Simulation summary

Na2HfSe3 (C2/m, no. 12) / HSE06+D3 / E_f: -1.53 eV/atom
CaZrNi2Sb2 (I-42d, no. 122) / DFT-PBE / E_f: -0.73 eV/atom
(C4H6O4)(Br2) (P-1, no. 2) / r2SCAN+D4 / E_f: -0.51 eV/atom
Pd2PtGa (P4/mbm, no. 127) / DFT-r2SCAN / E_f: -0.48 eV/atom